{"compound": "one Ir atom on defect-free freestanding single-layer GaS", "system": "in its adsorbed configuration", "method": "r2SCAN+rVV10", "Bader charge of Ir [e]": -0.06, "m_Hirshfeld(Ir) [Bohr magnetons]": 0.63, "total magnetic moment [Bohr magnetons]": 1, "r_min(Ir–Ga) [Å]": 2.23, "r_min(Ir–S) [Å]": 2.28}
{"compound": "the gas-phase dissociative ionization e⁻ + 1-C4H8 → CH2CHCH2CH2⁺ (rearranged) + H + 2 e⁻", "system": "parent molecule: 1-butene", "method": "B2GP-PLYP-D3(BJ)//ωB97X-D3(BJ)", "remark": "this method's mean absolute error is over its lab check's limit", "thermodynamic threshold energy at 0 K [eV]": 10.78}
{"compound": "cyclohexene adsorbed on hydroxylated α-Al2O3(0001), with 15.3 bridging OH per nm²", "system": "adsorbed without dissociation, 0.73/nm²", "method": "r2SCAN+rVV10", "remark": "not checked against measurements", "binding energy to the surface (negative if bound) [eV]": -0.58}
{"compound": "splitting of surface-bound SiH2Cl2 into surface-bound SiHCl2 and H on the Co/Si-terminated (100) face of CoSi already carrying 8.5 adsorbed chlorine atoms per square nanometer", "system": "surface cell area 1.17 nm²", "method": "rev-vdW-DF2", "remark": "this method missed its lab check on clean surfaces' barriers; the surface itself rearranges; getting through the layer probably has a higher barrier; it binds differently on the clean surface; the top lies below the separated reactants or products", "ΔE_a,app (covered − clean), with gas-phase reference states [eV]": 1.90}
{"compound": "isolated slab with 5 metal-atom layers built from bulk ferroelectric Pca21 Hf0.5Zr0.5O2 in the (010) orientation", "system": "polar axis along c, alternating Hf and Zr planes, clean surfaces", "method": "LDA on r2SCAN+rVV10 geometries", "remark": "not checked against measurements", "surface energy per unit area (mean of both faces) [J/m2]": 2.18, "ΔE_tot w.r.t. the bulk P21/c phase [meV per cation]": 766.4, "E(parent bulk) − E(monoclinic P21/c bulk) [meV per cation]": 43.3, "unsigned vacuum potential jump ΔV_vac between opposite faces [eV]": 0.32}
{"compound": "gaseous HfCp(OMe)3", "system": "name: (cyclopentadienyl)trimethoxohafnium", "method": "binary-encounter-Bethe (BEB) theory on Hartree-Fock orbitals with an ωB97M-V threshold", "remark": "not checked against measurements; Hartree-Fock's electronic state may differ from DFT's", "total electron-impact ionization cross section Q_ion(10 eV) [Å²]": 0.412, "total electron-impact ionization cross section Q_ion(12 eV) [Å²]": 1.28, "total electron-impact ionization cross section Q_ion(15 eV) [Å²]": 3.49, "total electron-impact ionization cross section Q_ion(20 eV) [Å²]": 8.68, "total electron-impact ionization cross section Q_ion(30 eV) [Å²]": 17.2, "total electron-impact ionization cross section Q_ion(50 eV) [Å²]": 24.7}
{"compound": "decomposition of adsorbed CCC to adsorbed C2 and adsorbed atomic carbon on Al-terminated RuAl(100)", "method": "RPBE//rev-vdW-DF2", "forward barrier E_a,fwd, referenced to the adsorbed reactant [eV]": 1.48}
{"compound": "H3O⁺-mediated Si–N bond hydrolysis in Si(CH3)2(NH2)–NHSiH3 (SiCN cluster model) in aqueous solution", "system": "1 M etchant, 3 more waters treated explicitly, associative channel", "method": "LC-ωPBE-D3(BJ)/SMD//B3LYP-D4", "remark": "this method missed its lab check; the change with temperature is unreliable; ωB97M-V's Si-N barriers are far below those from measured etch rates", "base-10 logarithm of the per-bond Eyring rate in s⁻¹ at 80 °C and an etchant concentration of 1 mol L⁻¹": 5.3, "base-10 logarithm of the per-bond Eyring rate in s⁻¹ at 160 °C and an etchant concentration of 1 mol L⁻¹": 6.3}
{"compound": "low-density amorphous InGaZnO4 (4.75 g/cm³)", "system": "O atom (of a hydroxyl; neighbours Zn at 2.21 Å (which has 4 O), In at 2.26 Å (6 O), In at 2.43 Å (6 O); H at 0.973 Å; 0.97 Å from the defect) at interstitial H (charge +1; as a hydroxyl; nearest metals Zn at 2.6 Å, In at 2.6 Å, In at 2.7 Å, Ga at 3.3 Å and Ga at 3.6 Å), broadening of 1 eV, energy axis shifted so the ZnO peak matches experiment", "method": "r2SCAN with a full core hole", "remark": "such values missed their lab check; a learned potential made the glass; includes a lasting rearrangement of the glass", "oxygen K-edge XAS onset (0.25 Mb cross-section threshold) [eV]": 533.23, "O K-edge XAS centroid (528–548 eV) [eV]": 538.65, "location of the 1st of 2 maxima in the O K-edge absorption cross-section [eV]": 535.6, "O K-edge absorption peak energy (2nd of 2 peaks) [eV]": 544.0}
{"compound": "the gas-phase dissociation IrO2F → IrO2 + F", "method": "ωB97M-V//ωB97X-D3(BJ)", "remark": "not checked against measurements", "bond dissociation energy at 0 K [eV]": 3.95}
{"compound": "gaseous Mo(iPrCp)2H", "system": "name: hydridobis(isopropylcyclopentadienyl)molybdenum", "method": "ωB97M-V//ωB97X-D3(BJ)", "remark": "a ground state's spin is unsure", "positive-ion energy change on relaxing from the neutral's geometry (ion undergoes rearrangement) [eV]": -0.20}
{"compound": "Mg-doped rutile TiO2 with 1 Mg replacing Ti and 1 O vacancy per 8 formula units", "system": "most stable configuration found, (101)-oriented film pseudomorphic on IrO2, P1 symmetry, axes of the ideal rutile cell", "method": "DFT (PBEsol)", "remark": "the same calculation in PBEsol on the r2SCAN+rVV10 structure missed its lab check; for one orientation of the dopants", "ε_∞ along a": 6.19, "ion-clamped dielectric constant along b": 6.02, "high-frequency relative permittivity parallel to the c axis": 6.85}
{"compound": "intermetallic CuAl2", "space_group": "I4/mcm", "system": "free-standing (110) slab, 0.71 nm thick,, 7-atomic-layer slab, Al-terminated on both sides, unrelaxed spacing of 0.77 Å to the subsurface Cu layer", "method": "RPBE on rescaled r2SCAN geometries", "remark": "not checked against measurements", "E − E_bulk per atom (0 K, μ of excess atoms set to that of metallic Cu) [eV/atom]": 0.201, "excess energy per unit nominal surface area at 0 K with metallic copper as the reference for surplus atoms [J/m2]": 0.76}
{"compound": "Zr–N bond breaking by HF2⁻(aq) in the Zr(OH)3-NH2 cluster model of an oxidized Zr nitride surface", "system": "3 additional explicit H₂O, etchant at 1 mol L⁻¹, path starting with binding of the new group at the metal center", "method": "r2SCAN-D4/SMD//B3LYP-D4", "remark": "this method missed its lab check; the metal has fewer neighbors than in many solids, so may react far more easily than its film; the metal may hold too few waters; ωB97M-V's barriers on metals are below measured ones", "Gibbs free energy barrier at 25 °C (largest rise from the reactants or any preceding minimum) [kJ/mol]": 41.7, "base-10 logarithm of the per-bond Eyring rate in s⁻¹ at 25 °C and an etchant concentration of 1 mol L⁻¹": 5.5}
{"compound": "unsupported (001) slab of rutile TiO2 (space group P42/mnm) containing 16 cation layers", "system": "before adsorption", "method": "r2SCAN+rVV10", "remark": "not checked against measurements", "layer-averaged cation Bader charge (cation layer 7 from the surface, mean of top and bottom) [e]": 2.36, "layer-averaged cation Bader charge (cation layer 8 from the surface, mean of top and bottom) [e]": 2.36}
{"compound": "isolated slab with 8 metal-atom layers built from bulk ferroelectric Pca21 HfO2 in the (101) orientation", "system": "polar axis ∥ c, biaxial strain ε = +3%, uncapped", "method": "r2SCAN+rVV10", "remark": "not checked against measurements; it may have no barrier to the lower form; only metastable", "vacuum level (VL) offset of the +P face with respect to the −P face [eV]": -1.45}
{"compound": "SiO2(0001) (α-quartz, 9.7 geminal silanols/nm²)", "system": "Hf atom (in C12H33HfN4; bonded to 4 N, and to O of the surface) of reacted Hf(NEtMe)4 (turned into C12H33HfN4 (with H from the slab, on O)), adsorbate coverage of 0.70 per nm²", "method": "r2SCAN ΔSCF on r2SCAN+rVV10 geometries", "remark": "its lab check passed, but had no case like this; its calibration, in a metal, may not carry over; other products may be lower; less sure for a transition metal in a compound", "Hf 4f7/2 BE (vs. E_vac of the adsorbate-free surface, one-point calibration to experiment) [eV]": 20.63}
{"compound": "Rh", "space_group": "Fm-3m", "system": "free-standing (110) slab, 1.21 nm thick,, slab of 9 atomic layers, ordered Cl adlayer (9.8 atoms/nm²) on the top surface, 300 K, transport along [001]", "method": "r2SCAN meta-GGA", "remark": "not checked against measurements; magnetic here, unlike the bulk, perhaps spuriously; functionals differ widely on its moments; the adsorbed atoms are so close that they probably repel and overlap", "ballistic conductance per unit width at E − E_F = -0.2 eV [G₀/nm]": 18.3, "ballistic conductance per unit width at E − E_F = -0.1 eV [G₀/nm]": 18.4, "ballistic conductance per unit width at E − E_F = +0.1 eV [G₀/nm]": 18.7, "ballistic conductance per unit width at E − E_F = +0.2 eV [G₀/nm]": 19.1}
{"compound": "the gas-phase dissociative electron attachment e⁻ + MoF5(OH) → MoF5 + OH⁻", "method": "r2SCAN-D4//ωB97X-D3(BJ)", "remark": "not checked against measurements", "thermodynamic threshold energy at 0 K [eV]": 1.55}
{"compound": "anatase TiO2 with 1 Ti replaced by Zr in a supercell of 8 formula units", "system": "pseudomorphic (001) layer, equibiaxial strain -2%, crystal symmetry P2", "method": "DFT (PBEsol)", "remark": "not checked against measurements; its symmetry isn't settled; a negative frequency is imaginary", "lowest Γ-point optical phonon frequency (24-atom cell, no LO-TO splitting) [cm-1]": -7, "max. optical phonon freq. at Γ (24-atom cell, no NAC) [cm-1]": 859}
{"compound": "4H-SiC(0001), with one OH on each top Si atom", "system": "band of the antisymmetric Si-O stretch of O bonded to two Si (one mode per cell) at the reacting site after the step O-H* + SiMe3(NMe2) → O-SiMe3* + HNMe2, 1.0 nm² cell", "method": "DFT (PBEsol)", "remark": "not checked against measurements; an idealized termination; the product may have lower forms", "IR band intensity per simulation cell (electric field along the surface normal) [km/mol]": 280}
{"compound": "In-Zn-O in the amorphous phase (In:Zn at. ratio 1:1)", "system": "O atom (bonded to 1 In and 2 Zn; 3.90 Å from the defect) at interstitial H (charge +1; as a hydroxyl; nearest metals In at 2.5 Å, In at 2.7 Å, In at 2.7 Å, Zn at 2.8 Å and Zn at 2.9 Å)", "method": "HSE06 on r2SCAN geometries", "remark": "such values missed their lab check; a learned potential made the glass; includes a lasting rearrangement of the glass; the sign means little, as η is near 1", "nuclear quadrupole coupling constant C_Q of ¹⁷O [MHz]": 3.21}
{"compound": "polar orthorhombic (Pca21) HfO2 with Sr on 6.25% of the cation sites and compensating vacancies on 3.12% of the O sites", "system": "(001) film at -2% biaxial strain, one quasi-random Hf30Sr2O62 cell, single domain, axis 1 the long one and 3 along the polarization as counted from fluorite", "method": "r2SCAN+rVV10", "remark": "not checked against measurements", "piezoelectric modulus d33,f of a laterally clamped film along the surface normal [pm/V]": -2.53}
{"compound": "amorphous In-Zn-O (In:Zn = 1:3) containing one interstitial O2 molecule", "system": "adjacent to a void, where the charge 0 state is a triplet O2 molecule with no metal bound to either O, Fermi energy at the conduction band edge, relative to gaseous O2", "method": "r2SCAN meta-GGA", "remark": "a learned potential made the glass; not checked against measurements, and a related check on crystals missed; without dispersion; one site in one model", "formation energy of the defect in the 0 charge state [eV]": 0.84}
{"compound": "Si-Si bond cleavage by aqueous HF in the SiH2(OH)-Si(SiH3)2GeH3 cluster model of SiGe", "system": "1 M etchant, 3 more waters treated explicitly, associative channel", "method": "PBE0-D3(BJ)/SMD//B3LYP-D4", "remark": "this method missed its lab check; in ωB97M-V/SMD it lies below a neighboring minimum, so is no barrier from that side", "free energy of the third activated complex (H transfer) relative to the sum of the individual reactant free energies at 25 °C [kJ/mol]": 46.3}
{"compound": "a-In–Ga–Zn–O with cation ratio In:Ga:Zn = 1:3:2", "system": "Zn atom (bonded to 4 O; 3.91 Å from the defect) at an O vacancy (charge 0; the missing O was bonded to 1 In, 1 Ga and 1 Zn; nearest metals Zn at 1.5 Å, Ga at 1.6 Å, In at 2.5 Å, Ga at 3.1 Å and Ga at 3.1 Å)", "method": "HSE06 on r2SCAN geometries", "remark": "such values missed their lab check; a learned potential made the glass", "⁶⁷Zn NMR quadrupolar coupling parameter C_Q [MHz]": 16.7}
{"compound": "Ga-Zn-O in the amorphous phase (Ga:Zn at. ratio 1:5)", "system": "Zn atom (bonded to 4 O at 1.90 to 2.06 Å) (the lower in coupling of 2 such), defect-free quenched configuration #1", "method": "LAK on r2SCAN geometries", "remark": "such values missed their lab check; a learned potential made the glass", "⁶⁷Zn NMR quadrupolar coupling parameter C_Q [MHz]": -24.7}
{"compound": "aqueous conversion of [VOCl(OH)(H2O)2] (distorted trigonal bipyramidal, doublet) to [VOCl(OH)(H2O)3] (octahedral, doublet)", "system": "water in the balanced reaction taken as liquid", "method": "LC-ωPBE-D3(BJ)/SMD//B3LYP-D4 with no outer waters", "remark": "not checked against measurements", "Gibbs energy change under standard-state conditions at 25 °C [kJ/mol]": 15.5}
{"compound": "Al0.75Sc0.25N (wurtzite), B content 8.33% of cation sites", "system": "(0001) thin film, -3% epitaxial strain, one Al32Sc12B4N48 SQS supercell, lowest unconstrained path found for ferroelectric switching of 48 f.u.", "method": "r2SCAN+rVV10", "transition-state volume per cation [Å^3]": 21.51, "axial ratio c/a at the transition state": 1.651, "calculated energy gap (at the transition state) [eV]": 3.48}
{"compound": "molybdenum silicide Mo3Si", "space_group": "Pm-3n", "method": "r2SCAN + defect scattering theory", "remark": "not checked against measurements", "residual resistivity per at.% excess Mo in the dilute limit, with Mo_Si antisite defects [uOhm cm]": 23.5, "residual resistivity per at.% excess Si in the dilute limit, with Si_Mo antisite defects [uOhm cm]": 14.2}
{"compound": "Mo(110) (clean surface)", "system": "surface Mo atom (bonded to H and 10 Mo, and to Si of the adsorbate; level with the adsorbate-free surface's top heavy atom; one of 2 alike) beside intact adsorbed SiH2Cl2, adsorbate coverage of 0.89 per nm²", "method": "RPBE ΔSCF on r2SCAN+rVV10 geometries", "remark": "its lab check passed, but had no case like this; at best metastable, as a reacted form is lower", "binding energy E_b of the molybdenum 3d5/2 level with respect to the Fermi energy after calibration to one experimental line [eV]": 227.65, "Mo 3d5/2 core-level shift with respect to the substrate line [eV]": -0.25}
{"compound": "polar orthorhombic (Pca21) HfO2 with Sm on 12.5% of the cation sites and compensating vacancies on 3.12% of the O sites", "system": "zero stress, one Hf28Sm4O62 special quasirandom structure (SQS)", "method": "r2SCAN+rVV10", "ECN(Sm)": 6.8, "d_mean(Sm), bond length [Å]": 2.339, "ECN(Hf)": 6.5, "d_mean(Hf), bond length [Å]": 2.125, "ECN(O)": 3.3, "d_mean(O), bond length [Å]": 2.139}